Computed values

An O atom (bonded to 1 In, 1 Ga and 1 Zn; 3.44 Å from the defect) at an O vacancy (charge +2; the missing O was bonded to 3 In and 1 Zn; nearest metals In at 1.8 Å, Zn at 2.2 Å, In at 2.4 Å, In at 2.6 Å and Zn at 3.3 Å) in amorphous InGaZnO4 cooled from the melt at 270 K/ps was studied in LAK on r2SCAN geometries (remark: such values missed their lab check; a learned potential made the glass; includes a lasting rearrangement of the glass), where its NQCC C_Q for ¹⁷O equals 4.81 MHz.